First-principles data

Ba2CdGe3 (C2/m) | DFT (r2SCAN) | magnetic moment 0.0 μB/atom
CsCoP (P4/nmm) | r²SCAN+rVV10 | magnetic moment 0.2 μB/atom
MnGeO3 (C2/c) | r²SCAN+U | magnetic moment 0.0 μB/atom
Sc2S (Pnma) | DFT (r2SCAN) (remark: the magnetic order is undecided) | magnetic moment 0.1 μB/atom
GaSb3Te6 (R3m) | HSE06+D3 | magnetic moment 0.0 μB/atom
K2MgSnTe4 (I-42m) | r²SCAN+rVV10 | magnetic moment 0.0 μB/atom
Fe8Ga2Ge (C2/m) | DFT (r2SCAN) | magnetic moment 1.9 μB/atom
CoIn6O12 (R-3) | DFT (r2SCAN) | magnetic moment 0.2 μB/atom
GeAsS (P-1) | r²SCAN+rVV10 | magnetic moment 0.0 μB/atom
BaZnSbH (P4/nmm) | r²SCAN+rVV10 | magnetic moment 0.0 μB/atom
SrCu3Mn4O12 (Im-3) | r²SCAN+U | magnetic moment 0.5 μB/atom
BiTe2Se6 (C2/m) | vdW-DF-cx | magnetic moment 0.0 μB/atom